Calculated properties

Within r2SCAN+rVV10//rev-vdW-DF2, atomic H adsorbed on Si-terminated C54-TiSi2(111) precovered with 17.6 H per nm² (1.36 nm² of surface per periodic cell) (remark: the same calculation in rev-vdW-DF2 missed its lab check on clean surfaces; the surface itself rearranges; the layer has a lower arrangement that the search missed; the search may have missed a lower arrangement of the layer; may include a further rebuilding of the surface) is found to have a ΔEf (vs. H2(g)) of -0.28 eV and a coverage-induced change in adsorption energy from the clean surface (positive if weaker) of 0.03 eV.

layered hexagonal (held flat) AlN with Hf on 6.25% of the cation sites and compensating vacancies on 2.08% of the cation sites (clamped to the wurtzite phase's (0001) plane at -1% biaxial strain, one quasi-random Al44Hf3N48 cell) was studied in DFT (PBEsol) (remark: not checked against measurements), where its unit-cell edge length a equals 3.116 Å and its c lattice parameter equals 4.541 Å.

Within LAK on r2SCAN geometries, an O atom (bonded to 3 Ga; 3.82 Å from the defect) at an O vacancy holding one H (charge +1; as H on metal; the missing O was bonded to 3 Ga; nearest metals Ga at 1.8 Å, Ga at 1.9 Å, Ga at 2.2 Å, Ga at 3.6 Å and Ga at 3.8 Å) in amorphous In-Ga oxide (In:Ga = 1:5) (remark: such values missed their lab check; a learned potential made the glass) is found to have a C_Q(¹⁷O) of 4.81 MHz.

the gas-phase ligand exchange WO2Cl2 + GeH4 → WH(O)2Cl + GeH3Cl was studied in transition-state theory with Eckart tunneling on CCSD(T)//ωB97X-D3(BJ) (remark: not checked against measurements; its basis overbinds saddles with such heavy atoms, so the barrier is probably too low), where its log₁₀ of the second-order rate constant (cm³ molecule⁻¹ s⁻¹) in the infinite-pressure limit at 100 °C equals -30.2, its log₁₀ of the second-order rate constant (cm³ molecule⁻¹ s⁻¹) in the infinite-pressure limit at 200 °C equals -26.7, its log₁₀ of the second-order rate constant (cm³ molecule⁻¹ s⁻¹) in the infinite-pressure limit at 300 °C equals -24.3 and its log₁₀ of the second-order rate constant (cm³ molecule⁻¹ s⁻¹) in the infinite-pressure limit at 400 °C equals -22.6.

the gas-phase protolysis SiCl(CH3)(OH)2 + H2O → SiCl(OH)3 + CH4 was studied in transition-state theory with Eckart tunneling on PW6B95-D3(BJ)//ωB97X-D3(BJ) (remark: the same calculation in ωB97M-V missed its lab check on rates; a lower saddle may exist), where its log₁₀ of the second-order rate constant (cm³ molecule⁻¹ s⁻¹) in the infinite-pressure limit at 100 °C equals -36.6, its log₁₀ of the second-order rate constant (cm³ molecule⁻¹ s⁻¹) in the infinite-pressure limit at 200 °C equals -32.1, its log₁₀ of the second-order rate constant (cm³ molecule⁻¹ s⁻¹) in the infinite-pressure limit at 300 °C equals -29.1 and its log₁₀ of the second-order rate constant (cm³ molecule⁻¹ s⁻¹) in the infinite-pressure limit at 400 °C equals -27.0.

HBr adsorbed on bare 4H-SiC(11-20) (intact molecule, surface coverage 0.93 nm^-2) was studied in r2SCAN+rVV10 (remark: at best metastable, as a reacted form is lower in r2SCAN+rVV10), where its surface deformation energy equals 0.08 eV, its adsorbate preparation energy equals 0.01 eV, its E_int between the deformed adsorbate and surface equals -0.70 eV, its adsorption energy contribution from nonlocal vdW correlation equals -0.19 eV, its zero-point energy change upon adsorption (ΔZPE) equals 0.05 eV and its highest harmonic vibrational frequency of the adsorbate equals 2435 cm-1.

outward diffusion of F at the stepped Ir(211) surface (the most weakly bound atom of an adsorbed layer of 9.6 F atoms/nm² (7 per cell), with the others left on the surface, from its most stable site 2.15 to 4.3 Å deep to that up to 2.15 Å deep) was studied in BEEF-vdW + harmonic transition-state theory on rescaled rev-vdW-DF2 geometries and vibrations (remark: not checked against measurements; the saddle leads to a state with a displaced host atom), where its log₁₀(k/s⁻¹) at 200 °C equals 12.8, its log₁₀(k/s⁻¹) at 300 °C equals 12.9 and its log₁₀(k/s⁻¹) at 400 °C equals 12.9.

An O atom (bonded to 1 Ga and 2 Zn; 3.48 Å from the defect) (the lower in coupling of 2 such) at interstitial H (charge -1; as a hydroxyl; nearest metals Zn at 2.3 Å, Ga at 2.4 Å, Ga at 2.5 Å, Ga at 2.7 Å and Ga at 2.8 Å) in amorphous gallium zinc oxide with an atomic Ga:Zn ratio of 2:1 was studied in HSE06 on r2SCAN geometries (remark: such values missed their lab check; a learned potential made the glass; metals trap two of the electrons; includes a lasting rearrangement of the glass), where its C_Q(¹⁷O) equals 3.85 MHz.

Within r2SCAN meta-GGA, Al replacing Hf adjacent to Al replacing Hf in monoclinic hafnium(IV) oxide (space group No. 14) (total magnetic moment 1 μB for q = -1 and 0 μB for q = -2, metastable configuration at q = -1) (remark: one charge is never the lowest (negative U); such barriers missed their lab check, and real ones can be far lower) is found to have a classical electron capture barrier at charge -1 from the configuration coordinate diagram of 1.07 eV.

Interstitial Pt in α-aluminum(III) oxide (in the most stable geometry along its diffusion pathway) was studied in r2SCAN meta-GGA (remark: a rival form or path lies close; the supercell may bias an open shell's anisotropy; not checked against measurements), where its lowest eigenvalue of the elastic dipole tensor in charge state +2, with the Fermi level at the VBM (positive for lattice expansion) equals 22.3 eV, its middle eigenvalue of the elastic dipole tensor, charge state +2, EF at the valence band maximum (positive for lattice expansion) equals 27.4 eV and its P1 in the +2 charge state for EF = Ev (elastic dipole principal values ordered P1 ≥ P2 ≥ P3, positive for dilatation of the crystal) equals 58.9 eV.

One impact of a neutral 25 eV Ar atom on α-quartz SiO2(0001) with 9.7 geminal silanols per nm² after 6.3 OH per nm² were exchanged for F (incident along the normal, aimed at a point 0.1 Å from the highest Si atom, on a line that passes 1.10 Å from F 0.1 Å above the top and 1.50 Å from O 0.4 Å below the top, slab at 0 K, depths below the host's highest atom, negative above it) was studied in r2SCAN molecular dynamics (remark: one trajectory, not a mean), where its projectile depth position (t = 81.1 fs) equals -0.77 Å, its projectile depth position (t = 108.1 fs) equals -1.28 Å, its projectile depth position (t = 135 fs) equals -1.83 Å, its projectile depth position (t = 160.3 fs) equals -2.36 Å and its projectile depth position (t = 186.3 fs) equals -2.90 Å.

a free-standing wurtzite (P6_3mc) GaN(10-10) slab with 6 cation layers (dopants in the second cation layer: 1 Al for Ga in a bare 2×1 cell of 33 Å²) was studied in r2SCAN+rVV10 (remark: not checked against measurements), where its mean change on doping in the bond vectors of cation layer 1, counted from the face near the dopants equals 0.02 Å, its mean change on doping in the bond vectors of cation layer 2, counted from the face near the dopants equals 0.04 Å, its mean change on doping in the bond vectors of cation layer 3, counted from the face near the dopants equals 0.02 Å, its mean change on doping in the bond vectors of cation layer 4, counted from the face near the dopants equals 0.00 Å, its mean change on doping in the bond vectors of cation layer 5, counted from the face near the dopants equals 0.00 Å and its mean change on doping in the bond vectors of cation layer 6, counted from the face near the dopants equals 0.00 Å.

O replacing F adjacent to O replacing F in fluorite calcium difluoride (charge 0, D2h symmetry) was studied in r2SCAN meta-GGA, where its O-O bond distance at the defect site equals 1.531 Å and its total spin magnetic moment equals 0 μ_B.

Within r2SCAN meta-GGA, a Si dangling bond (backed by three Si) with added O near the interface of Al2O3 on Si(001) (0.9 Å into the Si from interface 1, the upper (001) face of Si against Al2O3) (remark: one site in one model; the site was built around H, so may be tight; a lower structure may be missing; the passivant also bonds to other atoms; not checked against measurements) is found to have a passivation energy E_pass vs. molecular O2 (EF = Ev + Eg/2 of Si, exothermic if negative) of -3.84 eV and a ΔE_pass for H2O → H2 passivation (exothermic < 0), EF at midgap of Si of -1.35 eV.

Within RPBE//rev-vdW-DF2, HCOOH* dissociation to HCOO* + H* on C6H6/Mo(321) with 1.2 C6H6 species/nm² (1.67 nm² of surface per periodic cell) (remark: the clean surface's cell may differ in width) is found to have a transition-state destabilization relative to the clean surface, both energies referenced to the gas (positive = less stable) of -0.16 eV.

The etch step (*N)2SiF2 + COF2(g) → (*N)SiF3 + *N(COF) (COF2 breaking the Si-N back bond; once the site has reacted with 1 HF; the site also has a dative bond to *NH2) on β-Si3N4(0001) with a mixed termination of 6.0 NH and 6.0 F per nm² (computational cell spanning 1.50 nm² in the surface plane) was studied in transition-state theory on rev-vdW-DF2//r2SCAN+rVV10 (remark: r2SCAN+rVV10 missed its lab check on barriers), where its log₁₀ of the barrier-crossing rate (s⁻¹ per free site) from the gas phase at 25 °C and 1 Torr equals -19.1, its log₁₀ of the barrier-crossing rate (s⁻¹ per free site) from the gas phase at 250 °C and 1 Torr equals -11.0, its log₁₀ of the barrier-crossing rate (s⁻¹ per free site) from the gas phase at 600 °C and 1 Torr equals -6.4, its log₁₀[k(25 °C)/s⁻¹] for reaction from the adsorbed complex equals -11.2 and its log₁₀[k(250 °C)/s⁻¹] for reaction from the adsorbed complex equals -2.0.

Within optB88-vdW//rev-vdW-DF2, HCN* ⟶ CH* + N* on a 2.0 nm⁻² N-precovered, Si-terminated NbSi2(10-12) surface (1.53 nm² of surface per periodic cell) (remark: the same calculation in rev-vdW-DF2 missed its lab check on clean surfaces' barriers; the surface itself rearranges; the search may have missed a lower arrangement of the layer) is found to have an activation energy (Ea) relative to the adsorbed reactant state of 1.00 eV, an activation energy of the reverse reaction from the separately adsorbed products of 1.76 eV and a transition-state destabilization relative to the clean surface, both energies referenced to the gas (positive = less stable) of 0.11 eV.

The reaction Si3H8(g) → Si2H5* + SiH3* (dissociative adsorption; Si2H5 goes to the Ge atom and SiH3 to the Sn atom) at neighbouring atoms of two dimers in one row (bare Ge and bare Sn) on Ge(001)-(2×1):H surface, apart from the reacting sites (cell cross-section 2.56 nm² parallel to the surface) was studied in r2SCAN+rVV10 (remark: this method missed its lab check on barriers; a lower path may exist), where its energy barrier measured from the adsorbed state equals 0.44 eV, its transition-state energy relative to the separated reactants equals -0.19 eV, its barrier for the reverse reaction equals 1.80 eV and its overall barrier height, largest energy difference between any state and a later, higher one equals 0.44 eV.

A loss peak (mostly the O-H stretch of weakly hydrogen-bonded OH bonded to Ga) in the infrared difference spectrum (after less before, reacting groups only, field normal to the surface, 20 cm-1 line width) of the step O-SiH2(NHtBu)* + H2O → O-SiH2(OH)* + tBuNH2 (earlier: SiH2(NHtBu)2 binds at O-H and loses NHtBu as tBuNH2) on amorphous InGaZnO4 with 6.9 OH per nm² (1.2 nm² cell) was studied in r2SCAN+rVV10 (remark: such values missed their lab check in r2SCAN+rVV10; one small patch, and a learned potential made the glass; the product may have lower forms), where its ω_harm equals 3817 cm-1.

P on Ru's site in amorphous Ru50Ta50 (mean over sites) was studied in PBEsol on r2SCAN geometries (remark: the same calculation in r2SCAN missed its lab check; a learned potential made the glass; only 2 sites gave a value; sites were chosen for an easy hop of the host's atom), where its difference in vacancy-mediated diffusion activation energy from Ru self-diffusion, taken as barrier difference less vacancy binding energy equals -0.12 eV.

Within r2SCAN-D4/SMD//B3LYP-D4, H3PO4-mediated Si–O bond scission in the SiGe model cluster SiH(GeH3)2-OH in water (with 3 extra explicit water molecules and 1 M etchant, via an associative route other than the lowest route identified) (remark: this method missed its lab check; rough, as a constrained structure stands in for a saddle) is found to have a free energy of activation ΔG_act (25 °C, max. rise from reactants or any prior minimum) of 61.7 kJ/mol.

Within HSE06 on r2SCAN geometries, an O atom (bonded to 3 Ga at 1.88 to 1.90 Å) in a-Ga2O3 (defect-free quenched configuration #6) (remark: such values missed their lab check; a learned potential made the glass) is found to have a C_Q(¹⁷O) of 4.73 MHz.

Within r2SCAN meta-GGA, a vacancy on the P sublattice adjacent to Si replacing In in indium monophosphide (charge +1, Cs symmetry, local vibrational mode: the 3rd highest of 5, in a phonon gap) (remark: its lab check passed, but had no case like this) is found to have a ²⁸Si→³⁰Si isotope shift of the harmonic frequency for the defect's Si atom of -1.7 cm-1.

4H-SiC (P63mc) with Pb on 1.56% of the C sites (7.6×10²⁰ cm⁻³) (periodic array of neutral dopants, site beside 4 Si (hexagonal), at the undoped r2SCAN lattice, site symmetry 3m, no spin-orbit coupling) was studied in TASK on r2SCAN geometries (remark: not checked against measurements; another form is close in energy, and other methods may prefer it), where its shift of the valence band maximum on doping, referenced to the host atomic cores equals -0.138 eV, its Bloch spectral weight of the VB edge equals 82 %, its fraction of the valence band edge state on lead equals 1.2 %, its host-core-aligned shift of the conduction band minimum (CBM) with doping equals -0.038 eV, its unfolded spectral weight of the conduction band minimum equals 91 % and its Pb character of the CBM equals 2.4 %.